First-principles data

HSE06 hybrid DFT predicts that N_O near the a-Al2O3/a-In3GaZn2O8 interface (6.9 Å into the amorphous In3GaZn2O8 from interface 1, at a site bonded to 1 Ga + 1 In + 2 Zn, Fermi level at the VBM of amorphous In3GaZn2O8, against N2 molecules and O2 molecules) (remark: one site in one model; includes a wider rearrangement of the stack; not converged with the cell's size; its depth differs with its charge; not checked against measurements) has a formation energy (charge +4) of -2.82 eV.
HSE06 hybrid DFT gives C_i near the a-Al2O3/a-InGaZn4O7 interface (1.3 Å into the amorphous Al2O3 from interface 2, bonded to 2 O + 1 Zn at charge +2, bonded to 1 Al + 1 In + 2 O at charge 0, Fermi level at the VBM of amorphous InGaZn4O7, against graphite) (remark: one site in one model; not converged with the cell's size; its depth differs with its charge; not checked against measurements) a formation energy (charge +2) of -1.62 eV.
r2SCAN+rVV10//rev-vdW-DF2 predicts that further B atom added to Ru(0001) with an existing B coverage of 23.6 atoms nm⁻² (1.02 nm² cell) (remark: the same calculation in rev-vdW-DF2 missed its lab check on clean surfaces; the surface itself rearranges; the layer has a lower arrangement that the search missed; the search may have missed a lower arrangement of the layer) has a formation energy (against BH3(g) and H2(g)) of -0.79 eV and a change in adsorption energy from the clean surface (positive if weaker) of 0.52 eV.
HSE06 (relaxed in HSE06) gives O at an interstitial site in amorphous In-Ga oxide (In:Ga = 3:1 at. ratio) (at a site where it rests at charge 0 as a peroxide ion, with O bonded to Ga at 2.04 Å, In at 2.14 Å, and O bonded to In at 2.16 Å, In at 2.32 Å, In at 2.40 Å, Fermi level at the conduction band minimum, against ½O2) (remark: a learned potential made the glass; not checked against measurements, and a related check on crystals missed; one site in one model; includes a lasting rearrangement of the glass) a formation energy (charge -1) of 0.96 eV and a formation energy (charge -2) of -0.11 eV.
HSE06 hybrid DFT gives H_i in a melt-quenched a-InGaZnO4 model, dT/dt = -270 K/ps during the quench (mean over 7 sites with 2 In + 1 Zn around the hydroxyl's O, Fermi level at the conduction band minimum, against ½H2) (remark: a learned potential made the glass; not checked against measurements) a formation energy (charge +1) of -0.73 eV.
r2SCAN meta-GGA gives an H interstitial defect near the HfO2–GaN(0001) interface (1.0 Å into the amorphous HfO2 from interface 1, the Ga face, (0001), of GaN against HfO2, bonded to 1 O at charge +1, bonded to 2 Hf at charge -1, Fermi level at the VBM of GaN, against H2 molecules) (remark: one site in one model; not checked against measurements) a formation energy (charge +1) of -1.59 eV.
HISS gives interstitial oxygen near the 4H-SiC(1-100)/SiO2 interface (5.5 Å into the 4H-SiC from interface 2, bonded to 1 C + 1 Si at charge 0, bonded to 4 Si at charge -2, Fermi level at the VBM of 4H-SiC, against O2 molecules) (remark: one site in one model; its depth differs with its charge; not checked against measurements) a formation energy (charge -2) of 6.99 eV.
HSE06 hybrid DFT gives one added water molecule (whole or as two hydroxyls) in amorphous Ga-Zn oxide (Ga:Zn = 1:2) (at a site beside a void where it rests at charge 0 as two hydroxyls, with O bonded to Zn at 1.98 Å, Zn at 2.00 Å, Zn at 2.11 Å, and O bonded to Zn at 1.89 Å, Zn at 1.94 Å, Zn at 2.22 Å, Fermi level at the conduction band minimum, against water vapour) (remark: a learned potential made the glass; not checked against measurements, and a related check on crystals missed; without dispersion; one site in one model) a formation energy (charge 0) of -1.30 eV.
rev-vdW-DF2 predicts that C2H5/Ir(111) (methylcyclopentadienyl precoverage 1.9 nm⁻²) (1.61 nm² cell) (remark: this method missed its lab check on clean surfaces) has a formation energy (against CH4(g) and H2(g)) of 0.86 eV.
HSE06 hybrid DFT gives interstitial N near the interface of amorphous Al2O3 on amorphous InGaZnO4 (1.1 Å into the amorphous InGaZnO4 from interface 1, bonded to 1 Ga + 2 O at charge +3, bonded to 1 Al + 1 Ga + 1 O + 1 Zn at charge -1, Fermi level at the VBM of amorphous InGaZnO4, against N2 molecules) (remark: one site in one model; a lower electronic state wasn't relaxed; not checked against measurements) a formation energy (charge +1) of 0.66 eV.
rev-vdW-DF2 gives Rh(C2H4)2Cp adsorbed on Rh(100) (remark: this method missed its lab check; an adsorbate's ring lies on the surface, and has nearly left its metal; some starts fell apart, so it may be short-lived) a formation energy (against Rh(C2H4)2Cp(g)) of -3.41 eV and a formation energy (against Rh(s), CH4(g) and H2(g)) of 6.99 eV.
RPBE//rev-vdW-DF2 gives Al(hfac)I adsorbed on Al/Cu-terminated θ-CuAl2(101) (hfac: hexafluoroacetylacetonate) (remark: the same calculation in rev-vdW-DF2 missed its lab check) a formation energy (against Al(s), HI(g), H2O(g), CH4(g), HF(g) and H2(g)) of 8.70 eV.